Relaxed structures from a DFT study of interstitial Be at the perfect basal screw dislocation in GaN (P63mc)

They can include metastable forms and reference structures, such as a clean host or a free molecule. Learned potentials proposed many of the starting structures, and made any amorphous part.

The defect in the dipole's cell (BeGa288N288, charge +2), relaxed in r2SCAN:
577
Lattice="16.6421 -15.5336 1.5917 16.5744 15.5336 -1.592 0 0 12.7345" pbc="T T T"
N 23.275 7.418 -0.697
Ga 10.367 8.081 -0.625
N 12.207 7.453 -0.471
Ga 21.435 8.093 -0.515
N 21.442 10.04 -0.497
Ga 12.223 10.65 -0.486
N 21.446 4.836 -0.39
Ga 12.219 5.499 -0.412
N 17.743 7.452 -0.404
Ga 15.901 8.087 -0.396
N 15.907 10.037 -0.402
Ga 17.745 10.678 -0.398
N 15.908 4.86 -0.305
Ga 17.739 5.505 -0.313
N 17.741 12.627 -0.328
Ga 15.906 13.26 -0.305
N 12.202 2.265 -0.177
Ga 21.358 2.891 -0.168
N 23.127 2.118 -0.07
N 17.721 2.266 -0.114
Ga 15.885 2.912 -0.132
N 15.919 -0.323 0.149
Ga 17.742 0.319 0.135
N 25.951 2.12 0.096
Ga 12.235 0.32 0.186
N 3.861 2.277 0.202
Ga 29.75 2.904 0.151
N 17.762 -2.91 0.338
Ga 15.92 -2.273 0.308
N 21.385 -0.381 0.26
N 12.243 -2.916 0.391
Ga 21.419 -2.326 0.448
N 10.425 -0.321 0.379
Ga 10.411 -2.263 0.531
N 10.404 -5.492 0.648
Ga 23.163 0.168 0.556
Ga 7.61 2.908 0.56
N 7.613 4.859 0.612
Ga 26.053 5.488 0.594
Ga 23.308 -4.848 0.669
N 23.299 -2.861 0.652
N 27.013 -5.49 0.942
Ga 6.702 -4.84 0.934
Ga 24.201 8.089 0.872
N 6.692 -2.891 0.961
N 24.207 4.855 1.013
Ga 9.443 5.491 0.968
N 9.431 7.449 0.954
Ga 27.042 -2.324 1.089
N 20.506 7.45 1.091
Ga 13.139 8.079 1.129
N 13.144 10.03 1.112
Ga 20.507 10.684 1.11
N 28.869 -2.933 1.199
Ga 4.857 -2.265 1.171
N 9.392 2.253 1.246
N 13.148 4.86 1.203
Ga 20.496 5.507 1.2
N 14.979 7.45 1.196
Ga 18.662 8.093 1.179
N 18.67 10.041 1.184
Ga 14.984 10.668 1.191
N 27.068 -0.371 1.263
Ga 6.646 0.356 1.312
N 18.665 4.864 1.286
Ga 14.981 5.5 1.272
N 14.983 12.619 1.272
Ga 18.665 13.268 1.271
N 4.84 -0.316 1.384
N 32.54 -0.323 1.44
Ga 28.88 0.301 1.404
Ga 13.13 2.912 1.405
Ga 23.967 3 1.358
Ga 1.155 0.326 1.469
N 14.964 2.268 1.474
N 20.432 2.256 1.453
Ga 18.612 2.916 1.467
N 14.999 -13.273 1.701
Ga 18.682 -12.612 1.741
Ga 14.99 0.319 1.723
N 28.756 2.251 1.708
N 13.168 -0.323 1.793
N 18.655 -0.331 1.762
Ga 20.461 0.318 1.805
Ga 4.796 2.929 1.834
N 18.697 -10.662 1.903
Ga 15.02 -10.034 1.903
N 15.002 -2.913 1.914
Ga 18.671 -2.282 1.931
Ga 26.931 2.894 1.851
N 13.18 -10.688 1.959
Ga 20.534 -10.021 1.996
N 15.004 -8.087 1.983
Ga 13.169 -7.448 2.048
Ga 18.689 -7.446 2.008
N 18.689 -5.496 2.006
Ga 15.005 -4.861 1.993
N 20.513 -2.922 2.047
Ga 13.165 -2.27 1.957
Ga 9.443 0.324 1.961
N 6.59 2.246 2.023
N 20.532 -8.07 2.097
N 13.167 -5.503 2.069
Ga 20.527 -4.875 2.092
N 24.269 -0.348 2.132
N 26.984 4.824 2.133
N 9.46 -8.103 2.21
N 9.462 -2.903 2.163
Ga 6.663 5.489 2.195
Ga 24.233 -7.452 2.307
N 24.237 -5.487 2.282
Ga 9.471 -4.848 2.251
Ga 24.247 -2.302 2.288
N 7.634 -5.498 2.501
Ga 26.081 -4.882 2.532
Ga 7.641 -2.249 2.542
N 23.263 7.462 2.496
N 26.07 -2.926 2.625
N 10.388 4.854 2.6
Ga 23.241 5.541 2.622
Ga 10.369 8.073 2.563
N 12.21 7.448 2.713
Ga 21.42 8.105 2.669
N 21.436 10.048 2.687
Ga 12.216 10.659 2.697
N 3.927 -2.901 2.761
Ga 29.793 -2.285 2.818
N 7.686 -0.308 2.754
Ga 26.047 0.3 2.823
Ga 10.376 2.909 2.836
N 21.421 4.868 2.798
Ga 12.22 5.497 2.772
N 17.742 7.455 2.78
Ga 15.9 8.088 2.788
N 15.907 10.037 2.78
Ga 17.745 10.679 2.784
N 23.113 2.222 2.921
N 15.904 4.862 2.879
Ga 17.735 5.508 2.871
N 17.742 12.628 2.855
Ga 15.907 13.261 2.877
N 2.082 -0.316 3.035
N 29.796 -0.33 2.975
Ga 3.906 0.342 3.023
Ga 31.623 0.317 3.049
N 12.202 2.264 3.007
Ga 21.319 2.922 3.023
N 17.705 2.268 3.08
Ga 15.874 2.913 3.055
N 17.756 -13.262 3.308
Ga 15.929 -12.622 3.307
N 15.911 -0.324 3.337
Ga 17.73 0.321 3.326
Ga 29.73 2.909 3.321
N 21.429 -0.333 3.436
Ga 12.235 0.32 3.37
N 25.953 2.246 3.44
N 3.862 2.276 3.385
N 15.936 -10.674 3.48
Ga 17.775 -10.028 3.501
N 17.756 -2.911 3.528
Ga 15.916 -2.273 3.494
N 21.463 -10.653 3.589
Ga 12.252 -10.041 3.569
N 12.232 -8.094 3.642
N 17.767 -8.079 3.592
Ga 15.928 -7.446 3.577
N 15.926 -5.498 3.587
Ga 17.763 -4.862 3.59
N 12.242 -2.918 3.574
Ga 21.443 -2.29 3.635
N 10.425 -0.32 3.562
Ga 23.235 0.311 3.593
Ga 21.462 -7.45 3.708
N 21.464 -5.496 3.697
Ga 12.241 -4.862 3.665
Ga 10.411 -2.262 3.714
Ga 7.61 2.907 3.745
Ga 10.398 -7.446 3.791
N 10.401 -5.501 3.826
N 7.613 4.857 3.797
Ga 26.049 5.499 3.779
N 23.302 -8.087 3.878
Ga 23.3 -4.868 3.862
N 23.286 -2.908 3.852
N 27.017 -5.505 4.131
Ga 6.7 -4.841 4.115
N 6.693 -2.892 4.143
N 9.432 7.443 4.14
Ga 24.205 8.108 4.062
Ga 27.028 -2.284 4.249
N 24.22 4.855 4.172
Ga 9.444 5.488 4.153
Ga 24.196 2.915 4.292
N 20.501 7.462 4.279
Ga 13.138 8.082 4.311
N 13.144 10.033 4.293
Ga 20.505 10.687 4.295
N 28.857 -2.921 4.38
Ga 4.857 -2.266 4.353
N 27.036 -0.327 4.385
N 9.392 2.253 4.431
N 13.147 4.859 4.388
Ga 20.484 5.521 4.39
N 14.979 7.451 4.38
Ga 18.658 8.098 4.365
N 18.668 10.045 4.369
Ga 14.983 10.67 4.373
Ga 6.646 0.355 4.496
N 18.658 4.868 4.472
Ga 14.98 5.501 4.457
N 14.983 12.621 4.453
Ga 18.665 13.269 4.454
N 4.84 -0.317 4.567
N 32.545 -0.321 4.621
Ga 28.86 0.307 4.572
N 20.427 2.265 4.636
Ga 13.128 2.912 4.592
Ga 1.159 0.328 4.651
N 14.96 2.269 4.663
Ga 18.608 2.92 4.654
N 14.986 -13.267 4.874
Ga 18.683 -12.612 4.922
N 18.667 -0.325 4.942
Ga 14.986 0.32 4.91
N 28.808 2.255 4.906
N 13.166 -0.323 4.979
Ga 20.481 0.326 4.975
Ga 4.796 2.929 5.018
Ga 27.002 2.919 5.03
N 13.173 -10.683 5.134
N 18.697 -10.662 5.086
Ga 15.015 -10.034 5.082
N 15.001 -2.912 5.1
Ga 13.163 -2.27 5.141
Ga 18.676 -2.276 5.112
Ga 9.443 0.325 5.145
Ga 20.535 -10.022 5.181
N 15.002 -8.086 5.166
Ga 13.166 -7.446 5.226
Ga 18.691 -7.443 5.191
N 18.692 -5.492 5.19
Ga 15.004 -4.861 5.176
N 20.52 -2.906 5.226
N 6.59 2.246 5.207
N 20.531 -8.073 5.284
N 13.166 -5.502 5.251
Ga 20.53 -4.863 5.272
N 9.463 -2.901 5.346
N 24.289 -0.323 5.257
N 27 4.85 5.319
N 9.461 -8.091 5.396
Ga 9.473 -4.845 5.432
Ga 24.247 -2.28 5.447
Ga 6.663 5.491 5.379
Ga 24.237 -7.455 5.493
N 24.243 -5.494 5.47
N 7.636 -5.484 5.687
Ga 26.083 -4.87 5.708
Ga 7.641 -2.248 5.725
N 23.268 7.457 5.673
Ga 10.369 8.076 5.744
N 26.073 -2.912 5.795
N 10.389 4.854 5.786
Ga 23.258 5.519 5.762
N 3.927 -2.899 5.945
N 7.686 -0.307 5.937
N 23.167 2.22 5.949
N 12.21 7.45 5.896
Ga 21.427 8.106 5.853
N 21.438 10.051 5.871
Ga 12.218 10.659 5.878
Ga 29.792 -2.282 5.994
Ga 26.067 0.307 5.976
Ga 10.376 2.91 6.022
N 21.431 4.877 5.976
Ga 12.22 5.498 5.957
N 17.74 7.457 5.965
Ga 15.899 8.089 5.972
N 15.906 10.038 5.963
Ga 17.744 10.681 5.968
N 17.743 12.63 6.038
N 29.794 -0.33 6.142
N 15.904 4.862 6.064
Ga 17.733 5.51 6.058
Ga 15.908 13.261 6.059
N 2.083 -0.315 6.218
Ga 3.907 0.343 6.206
Ga 31.625 0.316 6.226
N 12.202 2.265 6.194
Ga 15.877 2.914 6.242
Ga 21.374 2.931 6.165
N 17.709 2.27 6.267
N 17.757 -13.26 6.487
Ga 15.93 -12.619 6.481
N 15.917 -0.322 6.519
Ga 17.738 0.323 6.506
Ga 29.77 2.913 6.501
N 21.443 -0.32 6.612
Ga 12.234 0.321 6.555
N 3.861 2.278 6.567
N 26.017 2.257 6.621
N 15.937 -10.672 6.659
Ga 17.775 -10.026 6.682
N 17.761 -2.907 6.711
Ga 15.92 -2.271 6.677
N 10.425 -0.319 6.747
Ga 23.247 0.333 6.7
N 21.464 -10.653 6.774
Ga 12.262 -10.027 6.752
N 12.239 -8.083 6.826
N 17.768 -8.077 6.775
Ga 15.929 -7.443 6.758
N 15.929 -5.495 6.769
Ga 12.244 -4.859 6.848
Ga 17.766 -4.858 6.773
N 12.242 -2.915 6.758
Ga 21.453 -2.278 6.813
Ga 21.464 -7.444 6.89
N 21.469 -5.487 6.878
Ga 10.411 -2.26 6.897
Ga 7.609 2.908 6.929
Ga 10.405 -7.437 6.971
N 10.403 -5.494 7.009
Ga 23.306 -4.855 7.04
N 23.297 -2.891 7.03
N 7.613 4.859 6.981
Ga 26.07 5.521 6.955
N 23.302 -8.085 7.064
Ga 24.209 8.116 7.233
N 27.017 -5.501 7.31
Ga 6.7 -4.832 7.3
N 6.692 -2.885 7.327
Ga 24.264 2.942 7.268
N 24.235 4.869 7.335
Ga 9.443 5.493 7.337
N 9.431 7.45 7.324
Ga 27.033 -2.284 7.414
Ga 4.856 -2.263 7.537
N 27.05 -0.328 7.548
N 20.503 7.464 7.461
Ga 13.139 8.08 7.494
Ga 18.659 8.099 7.548
N 13.145 10.031 7.475
Ga 20.506 10.689 7.478
N 28.861 -2.922 7.561
N 9.391 2.253 7.615
N 13.148 4.861 7.573
Ga 14.982 5.501 7.643
Ga 20.489 5.522 7.566
N 14.98 7.451 7.565
N 18.668 10.046 7.552
Ga 14.986 10.668 7.556
N 14.987 12.619 7.636
Ga 18.664 13.27 7.639
Ga 28.876 0.304 7.742
Ga 6.646 0.356 7.68
N 18.666 4.869 7.654
N 4.839 -0.314 7.752
N 32.548 -0.322 7.801
Ga 1.161 0.328 7.833
N 14.964 2.27 7.848
N 20.466 2.278 7.801
Ga 13.13 2.913 7.777
Ga 18.633 2.921 7.829
N 15.013 -13.269 8.058
Ga 18.683 -12.61 8.103
N 18.68 -0.319 8.122
Ga 14.99 0.321 8.093
Ga 20.492 0.34 8.145
N 28.853 2.252 8.081
N 13.169 -0.321 8.162
Ga 4.795 2.93 8.201
Ga 27.067 2.928 8.173
N 13.186 -10.677 8.316
N 18.697 -10.66 8.268
Ga 15.024 -10.029 8.265
N 15.007 -8.082 8.349
N 15.003 -2.91 8.282
Ga 13.165 -2.268 8.324
Ga 18.684 -2.272 8.294
Ga 9.443 0.325 8.33
Ga 20.535 -10.019 8.363
Ga 13.173 -7.439 8.409
Ga 18.693 -7.44 8.374
N 13.168 -5.496 8.434
N 18.697 -5.488 8.373
Ga 15.006 -4.858 8.36
N 20.531 -2.898 8.407
N 24.302 -0.306 8.438
N 6.589 2.247 8.39
N 20.533 -8.068 8.467
Ga 20.535 -4.856 8.452
N 9.463 -2.896 8.529
N 27.016 4.858 8.496
N 9.467 -8.075 8.58
Ga 9.475 -4.839 8.614
Ga 24.255 -2.262 8.619
Ga 6.663 5.493 8.562
Ga 24.235 -7.446 8.677
N 24.241 -5.48 8.656
N 23.27 7.479 8.847
N 7.637 -5.477 8.868
Ga 26.085 -4.868 8.885
Ga 7.64 -2.247 8.91
Ga 23.25 5.559 8.909
Ga 10.367 8.083 8.929
N 26.077 -2.91 8.967
N 10.388 4.856 8.969
Ga 21.423 8.111 9.036
N 3.926 -2.897 9.129
N 7.685 -0.306 9.123
Ga 26.084 0.296 9.126
N 23.177 2.241 9.117
Ga 12.219 5.5 9.14
N 12.208 7.453 9.079
N 17.744 7.455 9.149
N 15.907 10.037 9.148
N 21.437 10.053 9.055
Ga 12.224 10.652 9.062
Ga 29.798 -2.288 9.174
Ga 10.375 2.911 9.205
N 15.91 4.862 9.248
N 21.442 4.888 9.157
Ga 17.741 5.507 9.242
Ga 15.902 8.088 9.156
Ga 17.745 10.68 9.153
N 17.742 12.629 9.223
Ga 15.906 13.26 9.245
N 29.807 -0.334 9.317
Ga 21.387 2.949 9.347
N 2.08 -0.315 9.404
Ga 3.905 0.343 9.392
Ga 31.634 0.317 9.407
N 12.201 2.266 9.376
N 17.728 2.271 9.445
Ga 15.889 2.913 9.423
N 17.764 -13.26 9.673
Ga 15.939 -12.619 9.669
N 15.923 -0.32 9.701
Ga 12.235 0.321 9.738
Ga 17.746 0.323 9.687
Ga 29.776 2.914 9.691
N 15.939 -10.671 9.845
N 21.452 -0.312 9.792
Ga 23.232 0.384 9.834
N 26.1 2.246 9.751
N 3.861 2.278 9.753
Ga 12.279 -10.02 9.933
Ga 17.777 -10.026 9.866
Ga 15.931 -7.443 9.943
N 12.244 -2.913 9.942
N 17.762 -2.906 9.889
Ga 15.921 -2.27 9.859
N 10.425 -0.319 9.931
N 21.463 -10.651 9.957
N 12.245 -8.078 10.008
N 17.769 -8.077 9.957
N 15.929 -5.494 9.953
Ga 12.247 -4.855 10.033
Ga 17.766 -4.858 9.955
Ga 21.459 -2.271 9.996
Ga 21.468 -7.439 10.072
N 21.479 -5.478 10.058
Ga 10.411 -2.261 10.082
Ga 7.609 2.908 10.111
Ga 24.453 3.134 10.083
Ga 26.122 5.558 10.139
N 23.303 -8.082 10.247
Ga 10.414 -7.422 10.151
N 10.405 -5.484 10.192
Ga 23.314 -4.835 10.228
N 23.318 -2.845 10.226
N 7.613 4.859 10.164
Ga 24.208 8.097 10.428
N 27.015 -5.488 10.497
Ga 6.702 -4.838 10.486
N 6.692 -2.889 10.512
N 24.264 4.939 10.477
Ga 9.443 5.493 10.519
N 9.43 7.451 10.505
Ga 27.048 -2.312 10.578
N 20.508 7.456 10.646
N 28.871 -2.93 10.744
Ga 4.857 -2.265 10.722
N 27.08 -0.359 10.697
N 14.98 7.449 10.748
Ga 13.14 8.079 10.678
Ga 18.663 8.095 10.733
N 13.146 10.029 10.661
N 18.67 10.042 10.737
Ga 14.985 10.668 10.741
Ga 20.507 10.685 10.665
N 9.39 2.254 10.798
N 13.148 4.861 10.755
N 18.676 4.863 10.839
Ga 14.982 5.5 10.824
Ga 20.503 5.513 10.756
N 14.983 12.62 10.822
Ga 18.664 13.268 10.823
N 4.839 -0.316 10.936
Ga 28.905 0.301 10.913
Ga 6.645 0.356 10.864
N 32.54 -0.323 10.991
Ga 1.156 0.327 11.021
N 14.966 2.269 11.026
N 20.489 2.262 10.985
Ga 13.131 2.913 10.957
Ga 18.644 2.915 11.014
N 15.019 -13.27 11.245
Ga 18.683 -12.611 11.291
N 13.17 -0.321 11.345
N 18.682 -0.323 11.305
Ga 14.991 0.321 11.274
Ga 20.499 0.32 11.335
N 28.845 2.244 11.264
Ga 4.795 2.929 11.385
Ga 27.047 2.893 11.387
N 13.184 -10.678 11.505
N 18.698 -10.66 11.453
Ga 15.025 -10.03 11.452
Ga 20.535 -10.018 11.546
N 15.007 -8.083 11.534
Ga 15.006 -4.859 11.544
N 15.004 -2.911 11.465
Ga 13.166 -2.268 11.508
Ga 18.679 -2.277 11.474
Ga 9.443 0.325 11.513
N 20.534 -8.066 11.648
Ga 13.172 -7.442 11.598
Ga 18.691 -7.444 11.558
N 13.168 -5.499 11.62
N 18.693 -5.493 11.555
Ga 20.53 -4.868 11.63
N 20.522 -2.914 11.573
N 6.589 2.247 11.574
N 9.462 -2.902 11.714
N 24.326 -0.115 11.71
N 27 4.825 11.692
Ga 6.663 5.492 11.745
N 9.482 -8.058 11.762
N 24.245 -5.477 11.836
Ga 9.474 -4.847 11.802
Ga 24.261 -2.23 11.819
Ga 24.236 -7.446 11.858
N 7.636 -5.491 12.055
Ga 26.082 -4.855 12.074
Ga 7.641 -2.248 12.094
Ga 23.268 5.47 12.132
N 26.078 -2.87 12.159
Be 24.523 1.586 12.169
N 10.388 4.856 12.151
N 3.926 -2.9 12.314
N 7.685 -0.307 12.306
Ga 29.791 -2.288 12.365
Ga 26.28 0.152 12.356
Ga 10.376 2.911 12.387
N 29.783 -0.333 12.519
N 2.08 -0.316 12.588
Ga 3.905 0.342 12.575
Ga 31.62 0.313 12.599
N 17.759 -13.261 12.86
Ga 15.933 -12.623 12.86
N 15.937 -10.675 13.032
N 21.463 -10.652 13.14
Ga 12.27 -10.035 13.127
Ga 17.775 -10.028 13.051
N 17.767 -8.079 13.141
Ga 15.929 -7.445 13.128
N 15.928 -5.497 13.137
Ga 17.766 -4.862 13.139
N 12.239 -8.091 13.195
N 21.47 -5.48 13.244
Ga 12.245 -4.859 13.218
Ga 21.464 -7.442 13.257
N 23.302 -8.083 13.427
Ga 10.41 -7.432 13.352
